Computed values

| Crystal | Symmetry | System | Theory | E_surf [J m⁻²] |
|---|---|---|---|---|
| TiCu2 | Cmcm | (010) surface | r²SCAN | 1.8 |
| ThSc2Fe9(02-21) slab | R-3m, no. 166 | - | r²SCAN | 2.0 |
| Hf2ZrSb(0 1 0) slab | Cmcm, no. 63 | - | r²SCAN | 1.2 |
| Cs2AgNbS4(0 1 2) slab | Fddd, no. 70 | - | r2SCAN+rVV10 | 0.3 |
| Sr5P8 | C2/m | (131) surface | r²SCAN | 0.6 |
| τ-Co23B6(1 0 0) slab | - | - | r²SCAN | 2.7 |
| Mg3NF3(1 1 0) slab | Pm-3m, no. 221 | - | r²SCAN | 1.4 |
| S2O5F2(2 1 0) slab | P-421c, no. 114 | - | r2SCAN+rVV10 | 0.1 |
| BaNi2(AsO4)2(01-12) slab | R-3, no. 148 | - | r2SCAN+U | 0.7 |
| Ca3Ni4Ge4 | I-43m | (310) surface, no spin | r²SCAN | 1.2 |
| CaAg2Bi2(0 1 0) slab | Cmcm, no. 63 | - | r²SCAN | 0.4 |
| HfZr2N4(0 0 1) slab | Pnma, no. 62 | - | r²SCAN | 1.4 |